amorphous In-Zn oxide (In:Zn = 1:1), O atom (bonded to 2 In and 2 Zn at 1.95 to 2.14 Å), defect-free, quenched sample 6 / LAK on r2SCAN geometries (remark: such values missed their lab check; a learned potential made the glass) / quadrupole coupling C_Q of ¹⁷O 1.57 MHz
(01-12)-oriented InF3 surface, ligand transfer F* + TiCl4 → Cl* + TiFCl3, which hands Cl to a top In atom (originally bonded to 6 F; already with 1 Cl in place of as many F), A = 1.17 nm² per surface cell / r2SCAN+rVV10 (remark: not checked against measurements) / adsorption energy before reaction (negative if bound) -1.83 eV / reaction energy (from the separated reactants to the separated products) -0.20 eV